DFT results

1. Li6NaSbO6 (R-3m): r2SCAN shifted to the HSE06 gap refractive index at 589 nm (across c) 1.72, refractive index at 589 nm (along c) 1.71
2. YCeNa2Te4 (P2/m): r2SCAN+rVV10 shifted to the HSE06 gap refractive index at 589 nm (perpendicular to the ab plane) 2.53, refractive index at 589 nm (along b) 2.72, refractive index at 589 nm (along a) 2.73
3. RbMnScSe3 (Cmcm): r2SCAN+rVV10 shifted to the HSE06 gap refractive index at 589 nm (along a) 2.75, refractive index at 589 nm (along b) 2.39, refractive index at 589 nm (along c) 2.81
4. NpIn2Ca3N6 (C2/m): r2SCAN shifted to the HSE06 gap refractive index at 589 nm (nearly perpendicular to the ab plane) 2.71, refractive index at 589 nm (along b) 2.87, refractive index at 589 nm (at 5° from a) 2.92
5. Bi4Ca3Ba2 (P21/c): r2SCAN shifted to the HSE06 gap with spin–orbit coupling refractive index at 589 nm (at 29° from a) 2.74, refractive index at 589 nm (along b) 3.45, refractive index at 589 nm (at 47° from c) 3.43
6. Mg3Mo2O11Se (P-1): r2SCAN shifted to the HSE06 gap refractive index at 589 nm (at 37° from c) 2.04, refractive index at 589 nm (at 35° from b) 2.09, refractive index at 589 nm (at 35° from a) 2.11
7. C17H11BrN2 (P-1): r2SCAN+rVV10 shifted to the HSE06 gap refractive index at 589 nm (at 29° from a) 1.66, refractive index at 589 nm (at 35° from b) 2.37, refractive index at 589 nm (at 21° from c) 2.39
8. C6H6N4O2 (P-1): r2SCAN+rVV10 shifted to the HSE06 gap refractive index at 589 nm (at 42° from c) 1.59, refractive index at 589 nm (at 40° from a) 1.90, refractive index at 589 nm (at 53° from b) 1.96